Computed values

compound & space group & system & functional & remark & result & measured \\
\hline
Mg3Y3PdCuAl & P3 & neutral Pd-on-Y antisite, 27-atom cell & GGA-PBEsol & - & density of states within about 0.4 eV of the Fermi energy 0.701 states/eV per atom & - \\
HNiOCl & R3m & - & PBEsol+U & - & maximum site-projected spin moment 1.714 μB & - \\
Pd₉Nb₂Sb & No. 123 & neutral interstitial C atom, 24-atom host supercell & r2SCAN-L & - & density of states within about 0.4 eV of the Fermi energy 0.649 states/eV per atom & - \\
Pt₃RhNb & No. 63 & - & GGA-PBEsol & - & heat of formation -0.56 eV/atom & - \\
AlNb₂C MAX phase & No. 194 & substitutional Mg on the Al site, 1-in-8 replacement & GGA-PBEsol & - & substitution energy 1.06 eV & - \\
TaSiTe & No. 129 & substitutional Se on the Te site, 1-in-8 replacement & rVV10 & - & substitution energy -0.57 eV & - \\
CdAuCs₂O & No. 2 & neutral vacancy on the Cs sublattice (3-fold site), 30-atom supercell, referenced to the pure elements & GAM & doubtful: it includes the strain energy of another functional's geometry & formation energy 0.82 eV & - \\
LiRhSe2 & P-3m1 & neutral Ar interstitial, 36-atom cell & DD-r2SCANH & - & calculated widest DOS gap near the Fermi level E_F 0.897 eV; calculated occupied-unoccupied gap 0.897 eV & - \\
ScNbC2 & P63/mmc & W substituting for Sc, 1 in 8 & optPBE-vdW & - & substitution energy 0.70 eV & - \\
LaIr4B4 & P42/n & - & r2SCAN+SOC & - & density of states within about 0.4 eV of the Fermi energy 0.303 states/eV per atom & - \\
InAu₆Cr & No. 123 & - & PBEsol+DMFT & not the ground state & largest long-lived d-shell local moment in the paramagnetic state 4.509 μB; largest instantaneous d-electron local moment 4.568 μB & - \\
yttrium orthoscandate (YScO₃) & No. 62 & - & HSE & - & calculated widest DOS gap near the Fermi level E_F 6.328 eV; calculated occupied-unoccupied gap 6.328 eV & YScO3 (amorphous): band gap = 6.0 eV (film) \\
Rh₄MnTi₅ & No. 123 & (101) surface, d_slab = 8.7 Å & MACE-MPA-0 (machine-learned potential) & - & surface energy γ 2.33 J/m2 & - \\
Au₆Pd₃Mn₂ & No. 12 & - & WC & doubtful: it includes the strain energy of another functional's geometry & heat of formation -0.15 eV/atom & - \\
Ru4Co4NiRh3 & Fmm2 & - & GGA-PBEsol & - & volumetric mass density 11.37 g/cm^3; mean distance to the closest neighbouring atom 2.474 Å; a-axis lattice constant 5.218 Å; lattice parameter b 7.320 Å; unit-cell parameter c 15.41 Å; average distance from Ni to its 12 nearest neighbors 2.585 Å & - \\
NbZrTe₄ & No. 164 & neutral antisite Te on the Nb sublattice, 24-atom host supercell & rVV10 & - & density of states within about 0.4 eV of the Fermi energy 0.568 states/eV per atom & - \\
Al₄Cu₂Rh & No. 65 & - & r²SCAN & - & density of states within about 0.4 eV of the Fermi energy 0.215 states/eV per atom & - \\
Zn₅Hg₃S₆Se₂ & No. 156 & neutral vacancy on the Hg sublattice (site 1 of 3), 48-atom supercell, referenced to the pure elements & r²SCAN & - & formation energy 1.71 eV & - \\
NiRb₂H₄ & No. 139 & - & GAM & - & Voigt–Reuss–Hill shear modulus 6.91 GPa; Hill Young's modulus E_H 17.86 GPa; C11 22.71 GPa; C12 10.20 GPa; C13 8.67 GPa & - \\
SnPb₄SSe₄ & No. 12 & (010) surface, d_slab = 8.5 Å & r²SCAN & - & surface energy γ 0.26 J/m2 & - \\
Zn₅CdS₃Se₃ & No. 8 & substitutional B on the Zn site (site 3 of 5), 1-in-15 replacement & r2SCAN+D4 & - & calculated widest DOS gap near the Fermi level E_F 1.938 eV; calculated occupied-unoccupied gap 0.000 eV & - \\
Ca4PBr5 & C2/m & - & r²SCAN & - & calculated energy band gap 2.41 eV & - \\
praseodymium oxysulphide (Pr₂O₂S) & No. 164 & (112̄0) surface, d_slab = 3.9 Å & HISS & - & magnetic moment per atom 0.80 Bohr magnetons per atom & - \\
Ti₃HfC₂As₂ & No. 156 & substitutional Sc on the Ti site (site 1 of 3), 1-in-12 replacement & GGA-PBEsol & - & density of states within about 0.4 eV of the Fermi energy 0.534 states/eV per atom & - \\
Ta3C2 & R-3m & - & GGA-PBEsol & - & heat of formation -0.69 eV/atom & - \\
Hg₂Rb₄O & No. 12 & (010) surface, d_slab = 6.3 Å & r2SCAN+D3(BJ)-ATM & - & electron work function 2.03 eV & - \\
RuIr5 & Cmmm & (100) surface, 3.8 Å film & r2SCAN+SOC & - & density of states within about 0.2 eV of the Fermi energy 1.774 states/eV per atom & - \\
SnMg₂SiP₄ & No. 82 & (100) surface, d_slab = 14.5 Å & r²SCAN & - & VBM depth below vacuum 5.11 eV & - \\
GaRhZr & No. 189 & - & r²SCAN & - & heat of formation -0.90 eV/atom & - \\
hafnium(IV) oxide (HfO₂) & No. 137 & (101) surface, d_slab = 8.8 Å & HISS+SOC & - & VBM depth below vacuum 8.39 eV & - \\
Ni₂PTe₂ & No. 194 & substitutional Al on the Ni site, 1-in-12 replacement & rVV10 & doubtful & substitution energy -0.21 eV & - \\
Zr2NbIn & P4/mmm & (110) surface, 12.4 Å film & r²SCAN & - & surface energy γ 1.70 J/m2 & - \\